FeZr₂Sc (P4mm), neutral antisite Zr on the Sc sublattice (Zr_Sc), simulation box of 32 atoms by r2SCAN+rVV10 -> D(E) averaged from about 0.4 eV below to about 0.4 eV above EF 0.878 states/eV per atom